compound, symmetry, functional, result
Y₂PtTe (yttrium platinum telluride), "R3̄m, no. 166", r²SCAN+rVV10, absorption cross section per unit volume of a small sphere in water from 400 to 700 nm 15 μm²/μm³; absorption cross section per unit volume of a small sphere in water from 700 to 1350 nm 10 μm²/μm³
BaCe₂MnN₄ (barium cerium manganese nitride), "Cmcm, no. 63", r²SCAN, ΔE_f -1.29 eV atom⁻¹
KSrAsO₄·8H₂O, "I4₁md, no. 109", r²SCAN, calculated band gap E_g 5.12 eV
Tl₂SnF₆ (thallium tin fluoride), "P3̄m1, no. 164", r²SCAN shifted to the HSE06 gap, n(E ⊥ c) at 589 nm 1.76; refractive index along the c axis at 589 nm 1.74